First-principles data

With r²SCAN, we obtain for GaBP2 [P-4m2] (Pmm2 order with 67% unlike pairs) (remark: doubtful: it includes the strain energy of another functional's geometry) a relative energy vs. P-4m2 ordering of 15.45 meV atom⁻¹.
Calculations on Al2AsSb [F-43m] with r²SCAN+D3(BJ) (remark: doubtful: it includes the strain energy of another functional's geometry) yield a relative energy vs. P-4m2 ordering of 7.964 meV atom⁻¹.
With GGA-PBEsol, we obtain for CuPt-ordered Ga$_{2}$PAs [R3m] a relative energy vs. P-4m2 ordering of 1.714 meV atom⁻¹.
With HSE, we obtain for Mg$_{2}$SSe [F-43m] (remark: doubtful: it includes the strain energy of another functional's geometry) a relative energy vs. P-4m2 ordering of 2.382 meV atom⁻¹.
With GGA-PBEsol, we obtain for GaInSb$_{2}$ [Ima2] a relative energy vs. P-4m2 ordering of 2.819 meV atom⁻¹.